DFT results

Crystal  Space group  Method  Calculated direct gap Eg^dir [eV]
Mg2SrP2  P-3m1  HSE06  2.98